Computed values

Crystal	Symmetry	System	measured	Functional	Remark	Work function [eV]
NbWS4	Cm	2D sheet, 1 layer thick	-	DFT-PBE	-	5.92
rocksalt hafnium nitride(001) surface	Fm-3m	film 6.7 angstroms in thickness	HfN (Fm-3m): work function = 3.7 eV	DFT-r2SCAN	doubtful: the k-mesh, or the interpolation on it, may be too coarse	2.01